Computed values

crystal  symmetry  theory  result  expt.
Lu3Y7In6  P-62m  r2SCAN  ΔEf -0.50 eV/atom  -
Cs2GeI4  Fmm2  HSE06  computed minimum direct band gap 1.46 eV  -
rocksalt SnP  -  r2SCAN+rVV10  volume per atom 21.2 Å^3/atom  -
P2S  P3121  optB86b-vdW  ΔEf 0.03 eV/atom  P4S2 (phase not stated): formation enthalpy = -104 kJ/mol (298 K)
Ca4P2Se  I-42d  r2SCAN  ΔEf -1.63 eV/atom  -
ScTeCl  P42/mmc  r2SCAN, of the electrons alone, at long wavelengths  optical birefringence 0.667; refraction index 2.523  -
KLiO2  P63/mmc  r2SCAN+rVV10  ΔEf -1.36 eV/atom  -
LiGe  P-6m2  r2SCAN  crystallographic density Dx 4.08 g/cc; cohesive energy per atom 2.86 eV/atom; density of states at the Fermi level 0.314 per eV per atom  LiGe (I41/a): density = 3.75 g/cm³